{"compound": "La3BeCrS7", "space_group": "P63, No. 173", "method": "r²SCAN", "net magnetization [μB per atom]": 0.00}
{"compound": "AgSnF6", "space_group": "P-1, No. 2", "method": "HSE06", "remark": "the magnetic order is undecided", "net magnetization [μB per atom]": 0.00}
{"compound": "Tb5Ru2O12", "space_group": "C2/m, No. 12", "method": "r²SCAN", "remark": "4f moments left out", "net magnetization [μB per atom]": 0.00}
{"compound": "K2Er2B2SeO10", "space_group": "P21/c, No. 14", "method": "r²SCAN", "remark": "4f moments left out", "net magnetization [μB per atom]": 0.00}